When the Σ9 (221)[1-10] symmetric tilt grain boundary in rock-salt TiN is calculated with PBEsol + Landauer transport (remark: the same calculation in r2SCAN missed its lab check on pure metals' clean boundaries), the Sharvin-corrected specific resistance is 1.31 fΩ m², the average probability of electron reflection is 63.0 % and the Landauer conductance per unit cross-sectional area is 0.4808 ×10¹⁵ S/m².

When the ligand transfer O* + Hhfac → O-H* + hfac*, which hands hfac to a top Al atom (originally bonded to 3 O) on bare α-Al2O3(0001) (1.37 nm² cell) is calculated with r²SCAN+rVV10, the zero-point contribution to the reaction energy, referenced to the separated reactants and taken to the product is 0.00 eV.

When an O atom (bonded to 1 In, 1 Ga and 1 Zn; 3.88 Å from the defect) at interstitial H (charge -1; as a hydroxyl; nearest metals In at 2.6 Å, Zn at 2.6 Å, Ga at 3.0 Å, Ga at 3.0 Å and Ga at 3.1 Å) in InGaZnO4 in a low-density amorphous state at 5.24 g/cm³ is calculated with r²SCAN (remark: not checked against measurements; a learned potential made the glass; metals trap two of the electrons, and in HSE06 such forms are almost never as stable as charge +1; without the cell's charged background, about 0.2 eV higher per unit of positive charge; with the core hole its sign may differ), the initial-state O 1s core-level shift (CLS) from the mean O binding energy in the defect-free film is -0.79 eV and the initial-state O 1s core-level shift (CLS) from the same atom's binding energy in the pristine structure is 0.01 eV.

We ran rev-vdW-DF2 on CH2CC adsorbed on Sc/Si-terminated ScSi(010) (axes c < a < b) and found that its d_min(C–Si), adsorbate C to surface Si is 1.91 Å, its d_min(C–Sc), adsorbate C to surface Sc is 2.26 Å, its longest intra-adsorbate C-C bond length is 1.40 Å and its length of the C–H bond in the adsorbed state is 1.10 Å.

When Au on Si's site next to interstitial C in diamond cubic Si (Fd-3m) (charge 0, spin 3/2, about Cs symmetry, nucleus: Si with 3 Si at 2.38 to 2.39 Å and 1 Au at 2.53 Å, 5.66 Å from the atom with the most spin) is calculated with r²SCAN on HSE06 geometries (remark: a state with opposed spins is lower; the ground state is unsure), the net spin within the atom's Voronoi cell is 0.069 electrons.

We ran RPBE on the jump of one solute W atom into a neighboring Rh vacancy in Rh (#225) (hop length 2.69 Å, hop vector (0, 0.5, 0.5) in units of the lattice vectors a, b, c) (remark: not checked against measurements) and found that its saddle-point energy relative to the initial state is 2.20 eV.

We ran binary-encounter-Bethe (BEB) theory on Hartree-Fock orbitals with an ωB97M-V threshold on gaseous SnH2F2 (name: difluorodihydridotin) (remark: not checked against measurements) and found that its total ionization cross section at an incident electron energy of 15 eV is 0.226 Å², its total ionization cross section at an incident electron energy of 20 eV is 1.17 Å², its total ionization cross section at an incident electron energy of 30 eV is 3.11 Å², its total ionization cross section at an incident electron energy of 50 eV is 4.89 Å², its total ionization cross section at an incident electron energy of 70 eV is 5.50 Å² and its total ionization cross section at an incident electron energy of 100 eV is 5.65 Å².

When the reaction HF(g) → HF(surface, split or whole) on hydroxylated rutile SnO2(110), with 4.7 terminal OH and 4.7 bridging OH per nm², after adsorbing 3.1 HF per nm² (1.29 nm² cell) is calculated with HSE06//r²SCAN+rVV10 (remark: not checked against measurements; sensitive to the slab's thickness), the mean energy change of the reaction on going from zero to this coverage is -0.93 eV and the avg. reaction energy, initial coverage 1.6 nm⁻², final coverage as stated is -0.98 eV.

When the reaction Mo(CO)6 → MoC6O6(NH2)* (in which the surface's Si-N bond parts, with what it took from the surface in brackets) at a full inhibitor layer of trichloro(propyl)silane (bound by Si(nPr)Cl3 + H* → SiC3H7Cl2* + HCl; 2.6 per nm²) on a-Si3N4 surface bearing 4.3 NH2 groups and 4.3 NH groups per nm² (cell footprint 1.16 nm²) is calculated with optB88-vdW//r²SCAN+rVV10 (remark: not checked against measurements; a higher saddle may lie on the way; an unconfirmed saddle; its edge-sharing tetrahedra may be unusually reactive; one patch of a glass that a learned potential made; the slab has a lower form), the transition-state level, with the zero of energy at the separated reactants is 2.52 eV, the transition-state energy relative to the adsorbed state is 3.33 eV and the shift of the transition-state energy by the inhibitor, inhibited less uninhibited surface, each at its best site is 1.62 eV.

When the removal of one surface atom as H2O(g) on α-SiO2(0001) (quartz, bare siloxane termination + 2.8 adsorbed HF per nm²) (simulation cell with a 1.44 nm² cross-section parallel to the surface) is calculated with RPBE//r²SCAN+rVV10 (remark: not checked against measurements; a rebuilt layer, which a real surface needn't reach; an upper bound), the lowest removal energy found among the sites, with any ligands supplied by the surface is 1.52 eV.

When CuGe6Y2 (#38) (DFT-r2SCAN optimised structure, b0 < a0 < c0) is calculated with HSE06, the ρ₀λ product along a (constant mean free path approximation) is 22.1 ×10⁻¹⁶ Ω m², the product of bulk resistivity and electron mean free path for current along b, with constant mean free path is 20.7 ×10⁻¹⁶ Ω m², the product of bulk resistivity and electron mean free path for current along c, with constant mean free path is 38.5 ×10⁻¹⁶ Ω m² and the resistivity times electron mean free path (same λ for all states, from the directional mean of the conductivity) is 25.1 ×10⁻¹⁶ Ω m².

When the reaction Si-F + NH3 → Si-NH2 + HF of one molecule with one Si-F bond in F-doped silicon oxide (SiOF) with 7 at.% F (amorphous Si36F8O68 model) (at one 1.58 Å bond picked for a low transition state, with the attacked Si bonded to F at 1.58, O at 1.60, O at 1.61 and O at 1.62 Å, and the leaving F to Si at 1.58 Å, the 1st of 2 such) is calculated with transition-state theory on r²SCAN+rVV10 (remark: not checked against measurements; the glass is a bond-switching model; other bonds change too; the highest of 2 saddles; rough, as the saddle's unstable mode wasn't resolved; no tunnelling or back reaction), the log10 of the pre-exponential factor in s⁻¹ at 900 °C, including the zero-point contribution is 13.0.

When the reaction in water in which HO2⁻ oxidizes the Si-H bond of Si(GeH3)F2-H (a molecular model of SiGe) (3 extra explicit H2O, [etchant] = 1 M, multistep oxidation pathway) is calculated with LC-ωPBE-D3(BJ)/SMD//B3LYP-D4 (remark: this method missed its lab check; the change with temperature is unreliable), the lg(k/s⁻¹) per bond from Eyring theory at 80 °C and c(etchant) = 1 mol/L is -0.6.

We ran harmonic transition-state theory on rev-vdW-DF2 on the reaction MoO2Br2* + SiI3* → MoO2Br* + SiBrI3* on the Si-terminated Mo3Si(110) surface (remark: this method missed its lab check on barriers; a much lower path may exist; only an estimate, as no saddle converged) and found that its lg(kf/s⁻¹) at 200 °C, site-normalised, unit coverages is -0.6, its lg(kf/s⁻¹) at 300 °C, site-normalised, unit coverages is 1.7, its lg(kf/s⁻¹) at 400 °C, site-normalised, unit coverages is 3.4 and its log₁₀(k_−1/s⁻¹), reverse step, per site with θ = 1 for each reacting adsorbate, T = 300 °C is 5.2.

When the aqueous equilibrium [Hf(OH)4(H2O)2] + C2H5NO2 ⇌ [Hf(C2H4NO2)(OH)3(H2O)2] + H2O (ligand, in any protonation state: acetohydroxamate) is calculated with LC-ωPBE-D3(BJ)/SMD//B3LYP-D4 with no outer waters (remark: not checked against measurements, and ωB97M-V/SMD's mean absolute error on binding constants is 8.1 log units), the log10 equilibrium constant (25 °C) is 5.5.

When gaseous Si(OtBu)2 (name: bis(tert-butoxo)silicon) is calculated with binary-encounter-Bethe (BEB) theory on Hartree-Fock orbitals with an ωB97M-V threshold (remark: not checked against measurements), the Maxwellian electron-impact ionization rate coefficient at Te = 2 eV is 5.4e-16 m³/s, the Maxwellian electron-impact ionization rate coefficient at Te = 3 eV is 4.3e-15 m³/s, the Maxwellian electron-impact ionization rate coefficient at Te = 5 eV is 2.9e-14 m³/s and the Maxwellian electron-impact ionization rate coefficient at Te = 10 eV is 1.6e-13 m³/s.

When a Ga atom (bonded to 4 O; 3.38 Å from the defect) at an O vacancy holding one H (charge -1; as H on metal; the missing O was bonded to 2 In, 1 Ga and 1 Zn; nearest metals Zn at 1.9 Å, Ga at 2.0 Å, In at 2.1 Å, In at 2.4 Å and Ga at 3.4 Å) in In-Ga-Zn oxide (amorphous, 3:1:2 metal atomic ratio) is calculated with HSE06 on r²SCAN geometries (remark: such values missed their lab check; a learned potential made the glass; it may ionize in a larger cell; metals trap two of the electrons, and in HSE06 such forms are almost never as stable as charge +1), the nuclear quadrupole coupling constant C_Q of ⁷¹Ga is 19.4 MHz.

When a free-standing (100) film of 6 cation layers cut from non-polar orthorhombic (Pbcn) Hf0.5Zr0.5O2 (indexed on a 4.9 × 5.7 × 5.2 Å cell, Hf and Zr in alternate planes, bare) is calculated with HSE06 on r²SCAN+rVV10 geometries (remark: not checked against measurements; the k-mesh can miss a band edge), the average ionization potential of the two surfaces is 8.33 eV, the EA (average of both surfaces) is 2.75 eV and the theoretical band-gap energy (counting any surface states) is 5.58 eV.

When LuPdGa2 (Cmcm) (r2SCAN structure, axes a < c < b) is calculated with LAK + Boltzmann transport with a constant relaxation time (remark: the same calculation in r2SCAN missed its lab check on Hall coefficients for a constant mean free path), the low-field Hall coefficient R0 for H ∥ a at T = 295 K is 2.57 ×10⁻¹⁰ m³/C, the ordinary low-field Hall coefficient RH for B ∥ b at 295 K (negative for electrons) is 5.08 ×10⁻¹⁰ m³/C, the weak-field ordinary Hall constant at 295 K for a c-axis field (positive if hole-like) is 4.00 ×10⁻¹⁰ m³/C and the orientationally averaged weak-field ordinary Hall coefficient at 295 K is 3.88 ×10⁻¹⁰ m³/C.

We ran r²SCAN+rVV10 on the reaction AlMe3 → AlMe2* + Me* (AlMe3 = trimethylaluminium) at a full inhibitor layer of (dimethylamino)trimethylsilane (bound by SiMe3(NMe2) → SiC5H14N* + ½ H2; 1.9 per nm²) on bare Ru(0001) (1.57 nm² cell) (remark: not checked against measurements; from a constrained structure, not a true saddle; other bonds change too; the inhibitors move aside, over an unknown barrier; the top may be a constrained point on the way into the layer) and found that its transition-state level, with the zero of energy at the separated reactants is -0.33 eV.

When the 90° Shockley partial in ZnTe (F-43m) (Burgers vector 1/6⟨112⟩, line along ⟨110⟩, glide plane (111), core structure: glide set, unreconstructed, dipole array with cores 20 Å apart) is calculated with HSE06 on r²SCAN geometries (remark: not checked against measurements), the total energy per unit length of dislocation line, E_core + Eel + ESF, Te/Zn core average is 0.443 eV/Å.

We ran r²SCAN+rVV10 on the Ruddlesden-Popper phase Sr4Ti3O10 with 4 Ca substituted for Sr in a cell of 2 formula units (lowest arrangement found, stress-free, space group Aea2) (remark: not checked against measurements; the Ruddlesden-Popper cell can't hold tilts that may lower it) and found that its average length of the bonds to calcium is 2.445 Å, its minimum bond length around Ca is 2.246 Å, its Ca-site ECoN is 6.7, its largest deviation of Ca from its ideal lattice site is 0.17 Å, its average length of the bonds to strontium is 2.717 Å and its minimum bond length around Sr is 2.561 Å.

We ran LAK on r²SCAN geometries on an O atom (bonded to 1 In and 2 Ga; 2.78 Å from the defect) at an O vacancy holding two H (charge 0; as two H on metals; the missing O was bonded to 1 In, 1 Ga and 2 Zn; nearest metals In at 1.9 Å, Ga at 2.0 Å, Zn at 2.1 Å, Zn at 2.2 Å and Zn at 3.6 Å) in In-Ga-Zn oxide (amorphous, 2:1:1 metal atomic ratio) (remark: such values missed their lab check; a learned potential made the glass) and found that its ¹⁷O quadrupole coupling constant (C_Q) is 4.62 MHz.

When H2O adsorbed on Si-terminated CoSi2(111) precovered with 5.4 SiCl per nm² (1.12 nm² cell) is calculated with rev-vdW-DF2, the d_min(O–Si), adsorbate O to surface Si is 2.01 Å and the longest O-H bond length in the adsorbate is 1.00 Å.

We ran r²SCAN on P-doped Ge (Fd-3m, 3.12 at.% substitutional P, 1.4×10²¹ cm⁻³) (periodically repeated neutral dopants, lattice constants fixed at the undoped r2SCAN values, no SOC, L-point conduction band edge) (remark: the same calculation in HSE06 missed its lab check; the sampled k-points may miss some valleys) and found that its electron optical effective mass is 0.207 m₀ and its unscreened plasma energy ħω_p is 3.02 eV.

When GaHf2Sb3 (#115) (cell and coordinates from the r²SCAN meta-GGA) is calculated with r²SCAN+SOC, the average Fermi velocity is 6.57 ×10⁵ m/s.

When the gas-phase reaction CH3C(O)OH + cyclo[OSiH2OSiH2] → CH3C(O)OSiH2OSiH2OH (second reactant: a molecular model of a siloxane ring of two Si; surface modeled: silica) is calculated with ωB97X-D3(BJ), the length of the reacting H–O bond in the first reactant is 0.97 Å, the Mayer bond order (MBO) of the reactive H–O bond in the first reactant is 0.95, the length of the reacting Si–O bond in the second reactant is 1.68 Å, the Mayer bond index for the Si-O bond that reacts in the second reactant is 1.06 and the Si Hirshfeld charge (reaction site, second reactant) is 0.5 e.

We ran HSE06 on r²SCAN geometries on an O atom (bonded to 1 Ga and 2 Zn; 3.71 Å from the defect) at interstitial H (charge -1; as a hydroxyl; nearest metals Ga at 2.3 Å, Zn at 2.4 Å, Zn at 2.5 Å, Zn at 2.5 Å and In at 3.1 Å) in amorphous In-Ga-Zn oxide (In:Ga:Zn = 1:1:2) (remark: such values missed their lab check; a learned potential made the glass; it may ionize in a larger cell; metals trap two of the electrons, and in HSE06 such forms are almost never as stable as charge +1) and found that its ¹⁷O quadrupole coupling constant (C_Q) is 5.22 MHz.

We ran r²SCAN-D4/SMD//B3LYP-D4 on the cleavage of the Si–Ge bond by HF in water for the SiH2(OH)-Ge(SiH3)3 cluster model of SiGe (3 extra explicit H2O, [etchant] = 1 M, associative pathway) (remark: this method missed its lab check; in ωB97M-V/SMD it lies below a neighboring minimum, so is no barrier from that side; the vibrations don't confirm a saddle) and found that its Gibbs free energy change ΔG on going from the separated reactants to the second TS (Si–Ge scission) at 25 °C is 40.9 kJ mol⁻¹.

We ran LDA on Pca2₁ Hf0.5Zr0.5O2 with 6.25% La on cation sites, compensated by vacancies on 1.56% of O sites (in-plane cell vectors of the polar phase's (001) plane scaled by +3% biaxial strain, own orientation of lowest energy, one special quasi-random Hf15Zr15La2O63 cell) (remark: not checked against measurements) and found that its total energy relative to the ferroelectric orthorhombic (Pca2_1) film is -23.8 meV per formula unit.

We ran ωB97M-V//ωB97X-D3(BJ) on the gas-phase addition of NH3 to RuOF4 to form Ru(NH2)(OH)F4 (remark: not checked against measurements; spin-contaminated) and found that its activation enthalpy ΔH‡ at 298 K for the triplet pathway from isolated reactants is 97.4 kJ mol⁻¹.

We ran ωB97M-V//PBE0-D3(BJ) on the gas-phase reaction In(vinyl)3 → In(vinyl)2 + vinyl (remark: not checked against measurements) and found that its bond dissociation enthalpy (BDE) at 298 K is 306.7 kJ mol⁻¹, its reaction free energy at 298 K and 1 bar is 252 kJ mol⁻¹, its reaction free energy at 500 K and 1 bar is 212 kJ mol⁻¹ and its reaction free energy at 700 K and 1 bar is 173 kJ mol⁻¹.